{"formula": "reduced-density amorphous InGaZnO4 (ρ = 5.24 g cm⁻³)", "case": "H atom (neighbours Ga at 1.57 Å (which has 4 O); nearest O at 2.70 and 2.79 Å) at an O vacancy holding one H (charge -1; as H on metal; the missing O was bonded to 2 Ga and 1 Zn; nearest metals Zn at 1.5 Å, Ga at 1.7 Å, Ga at 2.1 Å, In at 3.3 Å and In at 3.8 Å)", "xc": "HSE06 on r²SCAN geometries", "remark": "such values missed their lab check, which had only other elements; a learned potential made the glass; metals trap two of the electrons, and in HSE06 such forms are almost never as stable as charge +1", "²H QCC (C_Q) [MHz]": 0.071, "η (EFG)": 0.06}